Computed values

| Crystal | Symmetry | Method | Heat of formation [eV per atom] |
|---|---|---|---|
| Ba2LaAs2Cl | P-3m1 | DFT-HSE06 | -1.84 |